DFT results

compound, symmetry, functional, result, measured
Ag₃AsO₄, #218, r2SCAN meta-GGA, calculated density 6.64 g/cc; decomposition energy (negative if stable) 9 meV atom⁻¹; energy of cohesion 3.60 eV per atom, density 6.657 g/cm³ (298 K)
YSe₂, #129, r2SCAN+rVV10, calculated density 6.03 g/cc; decomposition energy (negative if stable) 29 meV atom⁻¹; energy of cohesion 5.08 eV per atom; N(EF) 0.13 per eV per atom, -
ThGeS, #139, r2SCAN meta-GGA, calculated density 8.28 g/cc; decomposition energy (negative if stable) -93 meV atom⁻¹; energy of cohesion 5.84 eV per atom; N(EF) 0.21 per eV per atom, "ThGeS (tetragonal, P4/nmm): density 8.32 g/cm³ (powder, directly measured density)"
zinc-blende BeSe, F-43m, r2SCAN meta-GGA, calculated density 4.25 g/cc; decomposition energy (negative if stable) -939 meV atom⁻¹; energy of cohesion 4.10 eV per atom, "density 4.315 g/cm³ (sphalerite), cohesive energy 725 kJ/mol (heats of formation)"
ThCo₂Si₂, #139, r2SCAN+rVV10, calculated density 8.69 g/cc; decomposition energy (negative if stable) -106 meV atom⁻¹; energy of cohesion 5.94 eV per atom; N(EF) 0.52 per eV per atom, -
RaTe₂O₅, #19, r2SCAN meta-GGA, calculated density 6.19 g/cc; decomposition energy (negative if stable) 59 meV atom⁻¹; energy of cohesion 4.17 eV per atom, -
KLaPdO3, C2/m, r2SCAN+rVV10, calculated density 5.85 g/cc; decomposition energy (negative if stable) -10 meV atom⁻¹; energy of cohesion 5.25 eV per atom, -
NiAs-type ScTe, -, r2SCAN meta-GGA, calculated density 5.58 g/cc; energy of cohesion 4.49 eV per atom; N(EF) 0.69 per eV per atom, "density 5.65 g/cm³ (hexagonal, 298 K)"